Computed values

compound; system; method; minimum Ti–F bond length [Å]; longest Ti–F bond distance [Å]; Ti–O distance to the hydroxido ligand [Å]
[TiF3(OH)2]²⁻(aq); trigonal-bipyramidal geometry, spin doublet; B3LYP-D4/C-PCM with no outer waters; 1.898; 2.013; 1.968